Crystal, Symmetry, Functional, Result
Ca2TaO4, I4/mmm, WC, density of states within about 0.2 eV of the Fermi energy 0.356 states/eV per atom
Zr4Ga2S, C2/m, PET-OMat-S (machine-learned potential), G_H 67.80 GPa; modulus of elasticity (Hill average) 169.9 GPa; Poisson's ratio (Hill) 0.253; v_L (polycrystal) 5.624 km/s; transverse acoustic velocity v_T in polycrystalline form 3.235 km/s; Debye temperature Θ_D from the average sound velocity 396.4 K